H2Se adsorbed on the hydroxylated monoclinic HfO2 (-111) surface (2.3 terminal OH/nm² and 2.3 bridging OH/nm²), non-dissociative adsorption, θ = 0.76 nm⁻² by r²SCAN+rVV10 (remark: at best metastable, as a reacted form is lower in r2SCAN+rVV10) -> E_def(surface) 0.10 eV, adsorbate preparation energy 0.00 eV, interaction energy of adsorbate and substrate frozen in their adsorbed geometries -0.84 eV, change in nonlocal dispersion energy on adsorption -0.22 eV, ΔZPVE upon adsorption 0.07 eV, maximum adsorbate vibrational wavenumber (harmonic approximation) 2403 cm⁻¹
second intermediate in the NH3-assisted hydrolysis of the Si–N bond of SiF3-N(SiH3)2 (silicon nitride cluster model) in aqueous solution, 3 further explicit waters, etchant at 1 mol/L, associative path; at this point: adduct by ωB97M-V/SMD//B3LYP-D4 -> WBI of the Si–N bond to the leaving group 0.72, intrinsic atomic orbital (IAO) charge on the Si center 1.95 e, IAO charge on the leaving N -1.33 e, Wiberg index of the Si–O bond just formed 0.66
single N-for-O substitution in an amorphous InGaZnO4 model obtained by cooling at 270 K ps⁻¹, O site with d(O–Ga) = 1.88 Å, d(O–In) = 2.08, 2.36 Å and d(O–Zn) = 2.28 Å in the defect-free cell, εF at CBM, μ = ½E(N2) and ½E(O2) by r2SCAN (remark: a learned potential made the glass; not checked against measurements, and a related check on crystals missed; one site in one model) -> formation energy in charge state -1 3.80 eV
Sb + Au system (two neutral atoms in free space), ΔE = E_pair − ΣE_atom, lowest electronic state identified by scalar-relativistic MP2 (remark: not checked against measurements) -> two-body interaction energy at 1.5 Å separation 35.04 eV, two-body interaction energy at 1.6 Å separation 21.33 eV, two-body interaction energy at 1.8 Å separation 6.677 eV, two-body interaction energy at 2 Å separation 0.664 eV, two-body interaction energy at 2.2 Å separation -1.586 eV, two-body interaction energy at 2.4 Å separation -2.198 eV
tetragonal YPd2O4 (space group I4_1/a), DFT-r2SCAN optimised crystal structure by HSE06 -> mean Fermi velocity vF 6.37 ×10⁵ m/s
amorphous SiO2 of low density, one CH4 molecule, at one cell's lowest site, centred 3.45 Å from the nearest atom of the undisturbed glass, closest contact H to O 2.93 Å by rev-vdW-DF2 on r²SCAN+rVV10 geometries (remark: not checked against measurements; the glass is a bond-switching model) -> solution energy E_sol (gas-phase reference, negative = bound) -0.33 eV
a-InZnO (In:Zn = 1:1), O atom (bonded to 1 In and 3 Zn at 1.95 to 2.16 Å), non-defective cell, melt-quench realization 4 by LAK on r²SCAN geometries (remark: such values missed their lab check; a learned potential made the glass) -> ¹⁷O NMR quadrupolar coupling parameter C_Q 2.80 MHz
reaction AlH(Cp)* → Al(Cp)* + H* on Al/Ir-terminated IrAl(110) by harmonic transition-state theory on r²SCAN+rVV10//rev-vdW-DF2 (remark: the same calculation in rev-vdW-DF2 missed its lab check on barriers; DFT didn't follow the whole path) -> log10 kf(200 °C) in s⁻¹ 6.0, log10 kf(300 °C) in s⁻¹ 7.3, log10 kf(400 °C) in s⁻¹ 8.1, log10 of the site-normalized backward rate constant in s⁻¹ at unit coverages, 300 °C 2.0
reaction Al(N(CH3)2)2(EtCp)* → Al(N(CH3)2)2* + (EtCp)* on Al/Co-terminated CoAl(110) by optB88-vdW//rev-vdW-DF2 (remark: the same calculation in rev-vdW-DF2 missed its lab check) -> transition-state energy relative to the adsorbed reactant 0.41 eV, transition-state energy relative to the gas-phase reactant -2.79 eV
Zn(C2H5)2/W(110) (clean surface), coverage 0.88 per nm², reacted: split into ZnC2H5 (on W) and C2H5 (on W), 1 Zn-C bond opened by vdW-DF2 (remark: the same calculation in r2SCAN+rVV10 missed its lab check; other products may be lower) -> reactive adsorption energy relative to the gas-phase molecule (negative = exothermic) -1.65 eV
a free-standing (001) film of 6 cation layers cut from polar orthorhombic (Pca21) ZrO2, polar axis c, with 2 × (OH⁻ added on the positive face and H⁺ added on the negative face) per 27 Å² cell, faces named by its polarization as cut by PBEsol on r²SCAN+rVV10 geometries (remark: not checked against measurements) -> total energy of the corresponding bulk phase relative to the bulk m-phase (P21/c) 52.3 meV per cation
W–O bond cleavage in WO2(OH)-OWO2OH (a cluster model of WO3) by HBr in aqueous solution, via initial addition of the incoming ligand to the metal, 1 M etchant as a preformed complex, 3 added explicit waters by ωB97M-V/C-PCM//B3LYP-D4 (remark: this method missed its lab check; the metal has fewer neighbors than in many solids, so may react far more easily than its film; the metal may hold too few waters; ωB97M-V's barriers on metals are below measured ones; forms with a further bridge, which can be much lower, were left out) -> activation free energy at 25 °C (largest rise from the reactants or any earlier minimum) 44.6 kJ mol⁻¹, log10 of the pseudo-first-order Eyring rate constant per bond in s⁻¹ at 25 °C and 1 mol/L preassociated etchant 5.0